Computed values

Calculations on the O_N-Ga_Al complex in 2H-AlN (charge 0, spin 1/2, about Cs symmetry, nucleus: N with 3 Al at 1.87 to 1.89 Å and 1 Ga at 1.96 Å, 1.96 Å from the atom with the most spin, mean of 2 alike) with r²SCAN on HSE06 geometries (remark: this charge is never the stable one) yield a ¹⁴N quadrupole coupling constant e²qQ/h of 1.10 MHz and an atomic spin population (Voronoi partitioning) of 0.056 electrons.

Calculations on C on N's site next to Mg on B's site in BN (F-43m) (charge -1, spin 1/2, about C3v symmetry, nucleus: N with 4 B at 1.55 to 1.58 Å, 2.6 Å from the atom with the most spin, mean of 6 alike) with PBEsol on HSE06 geometries (remark: the sign means little, as η is near 1) yield a ¹⁴N quadrupole coupling constant e²qQ/h of 0.19 MHz.